At the VASP (LDA) level, Tl knocked out of InP at +1% strain shows a critical electron energy for knock-on displacement of 579 keV, a FP formation energy of 4.80 eV, a barrier for return to the original site of 0.328 eV and a pair relaxation volume ΔV_rel of -6.57 Å^3.